PBEsol gives ZrSiAs in P4/nmm, no. 129 a crystallographic density D$_{x}$ of 6.09 g/cm^3 and an electronic DOS g(E$_{F}$) of 0.32 per eV per atom. r2SCAN+rVV10 gives BiAsTeSe$_{2}$ in R3m, no. 160 a crystallographic density D$_{x}$ of 6.83 g/cm^3 and a cohesive energy E$_{c}$ of 2.86 eV per atom. r2SCAN+rVV10 gives Al5AsO9 in Cmc21 a crystallographic density D$_{x}$ of 3.47 g/cm^3 and a cohesive energy E$_{c}$ of 6.15 eV per atom. r2SCAN+rVV10 predicts that Li$_{2}$BeH$_{4}$ in I-4, no. 82 has a crystallographic density D$_{x}$ of 0.69 g/cm^3, an energy above the convex hull of competing phases of 68 meV per atom and a cohesive energy E$_{c}$ of 2.65 eV per atom. r2SCAN+rVV10 predicts that SrBiS$_{2}$Br in Pnma, no. 62 has a crystallographic density D$_{x}$ of 5.27 g/cm^3, an energy above the convex hull of competing phases of 24 meV per atom and a cohesive energy E$_{c}$ of 3.86 eV per atom. r²SCAN gives Cu$_{2}$MnSb in R-3m, no. 166 a crystallographic density D$_{x}$ of 7.93 g/cm^3, an energy above the convex hull of competing phases of 270 meV per atom, a cohesive energy E$_{c}$ of 3.24 eV per atom and an electronic DOS g(E$_{F}$) of 0.39 per eV per atom. r²SCAN predicts that CaMgCd in P4/nmm has a crystallographic density D$_{x}$ of 3.57 g/cm^3, an energy above the convex hull of competing phases of 20 meV per atom, a cohesive energy E$_{c}$ of 1.88 eV per atom and an electronic DOS g(E$_{F}$) of 0.58 per eV per atom. r²SCAN gives Zr$_{2}$Au$_{2}$In in P4/mbm, no. 127 a crystallographic density D$_{x}$ of 11.14 g/cm^3, an energy above the convex hull of competing phases of 45 meV per atom, a cohesive energy E$_{c}$ of 4.70 eV per atom and an electronic DOS g(E$_{F}$) of 0.50 per eV per atom. r²SCAN predicts that Ag$_{3}$F$_{2}$ in Immm, no. 71 has a crystallographic density D$_{x}$ of 8.39 g/cm^3, a cohesive energy E$_{c}$ of 3.01 eV per atom and an electronic DOS g(E$_{F}$) of 0.108 per eV per atom. r²SCAN predicts that TlPbBO$_{3}$ in P3, no. 143 has a crystallographic density D$_{x}$ of 6.44 g/cm^3. PBE predicts that LiAlSi in P4/nmm has a crystallographic density D$_{x}$ of 1.93 g/cm^3, an energy above the convex hull of competing phases of 74 meV per atom, a cohesive energy E$_{c}$ of 3.35 eV per atom and an electronic DOS g(E$_{F}$) of 0.17 per eV per atom. r²SCAN gives CsGa(SeO3)2 in R-3m a crystallographic density D$_{x}$ of 4.53 g/cm^3, an energy above the convex hull of competing phases of -30 meV per atom and a cohesive energy E$_{c}$ of 3.97 eV per atom. r²SCAN predicts that Rb$_{2}$ZnGeO$_{4}$ in Pc, no. 7 has a crystallographic density D$_{x}$ of 4.68 g/cm^3, an energy above the convex hull of competing phases of 9 meV per atom and a cohesive energy E$_{c}$ of 4.12 eV per atom. r²SCAN gives Sr$_{19}$V$_{12}$O$_{49}$ in P3, no. 143 a crystallographic density D$_{x}$ of 3.85 g/cm^3, an energy above the convex hull of competing phases of 38 meV per atom and a cohesive energy E$_{c}$ of 5.95 eV per atom. r2SCAN+D4 predicts that Bi2SeS2 in R-3m has a crystallographic density D$_{x}$ of 6.80 g/cm^3 and an energy above the convex hull of competing phases of 42 meV per atom. r2SCAN+rVV10 predicts that LiGaO$_{2}$ in P-4m2, no. 115 has a crystallographic density D$_{x}$ of 4.31 g/cm^3, an energy above the convex hull of competing phases of 28 meV per atom and a cohesive energy E$_{c}$ of 4.81 eV per atom. Experimentally, LiGaO2 (phase not stated) has a density of 4187 kg/m³ (single crystal, orthorhombic 2mm). r²SCAN gives CaInF$_{3}$ in R-3c, no. 167 a crystallographic density D$_{x}$ of 4.07 g/cm^3 and a cohesive energy E$_{c}$ of 4.58 eV per atom. r2SCAN+rVV10 predicts that Cs3CdIn8 in I-4m2 has a crystallographic density D$_{x}$ of 5.76 g/cm^3, an energy above the convex hull of competing phases of 6 meV per atom, a cohesive energy E$_{c}$ of 2.33 eV per atom and an electronic DOS g(E$_{F}$) of 0.24 per eV per atom. r2SCAN+rVV10 gives PbHgSnTe$_{3}$ in R3m, no. 160 a crystallographic density D$_{x}$ of 7.40 g/cm^3, an energy above the convex hull of competing phases of 30 meV per atom and a cohesive energy E$_{c}$ of 2.75 eV per atom. r²SCAN predicts that CsNaRhH$_{5}$ in Pma2, no. 28 has a crystallographic density D$_{x}$ of 3.74 g/cm^3 and a cohesive energy E$_{c}$ of 2.67 eV per atom. r²SCAN predicts that Cu3Au-type ZrPt$_{3}$ has a crystallographic density D$_{x}$ of 17.27 g/cm^3, an energy above the convex hull of competing phases of 14 meV per atom, a cohesive energy E$_{c}$ of 6.79 eV per atom and an electronic DOS g(E$_{F}$) of 0.11 per eV per atom. r²SCAN predicts that Cs2MgSnBr6 in Fm-3m has a crystallographic density D$_{x}$ of 4.18 g/cm^3, an energy above the convex hull of competing phases of 25 meV per atom and a cohesive energy E$_{c}$ of 3.03 eV per atom. r²SCAN gives NaHf$_{2}$CO$_{2}$ in P-3m1, no. 164 a crystallographic density D$_{x}$ of 9.61 g/cm^3, an energy above the convex hull of competing phases of 16 meV per atom, a cohesive energy E$_{c}$ of 6.78 eV per atom and an electronic DOS g(E$_{F}$) of 0.14 per eV per atom. r2SCAN+rVV10 gives Sn2P2Se6 in R-3 a crystallographic density D$_{x}$ of 4.71 g/cm^3, an energy above the convex hull of competing phases of 48 meV per atom and a cohesive energy E$_{c}$ of 3.28 eV per atom. When Sn2P2Se6 (phase not stated) is measured, the density is 4.99 g/cm³ (monoclinic).